When the gas-phase ligand exchange Rh(acac)(cod) + SiH2Cl2 → Rh(cod)Cl + SiH2ClOC(CH3)(CHC(CH3)(O)) (acac: acetylacetonate, cod: 1,5-cyclooctadiene) is calculated with PW6B95-D3(BJ)//ωB97X-D3(BJ) (remark: not checked against measurements), the reaction enthalpy at 298 K is 56.8 kJ/mol.

We ran rev-vdW-DF2 on the surface reaction SiF* + H* → HF* + Si* on the Si-terminated tetragonal MoSi$_2$(112) surface (remark: not checked against measurements; the surface itself rearranges) and found that its reaction energy (each species adsorbed separately) is 1.35 eV.

When the reaction Al* + F* + HBr(g) → AlBr* + HF(g) at a top Al atom (originally bonded to 3 O and 3 F) on α-Al$_2$O$_3$(0001) slab with a fluorinated surface holding 15.3 F per nm² (surface area of 1.37 nm² per cell) is calculated with rev-vdW-DF2//r2SCAN+rVV10 (remark: not checked against measurements), the reaction energy of the ligand's uptake is 1.40 eV.

We ran r2SCAN ΔSCF on r2SCAN+rVV10 geometries on a B atom (in BCl2; bonded to 2 Cl, and to Si of the surface) of reacted BCl3 (split into BCl2 (on Si) and Cl (on Si)) on bare Si(100) p(2×2) surface with tilted dimers (surface coverage 0.85 nm⁻²) (remark: not checked against measurements; other products may be lower) and found that its initial-state part of the B 1s shift (relative to B bonded to 3 Cl in gaseous BCl3) is -0.97 eV.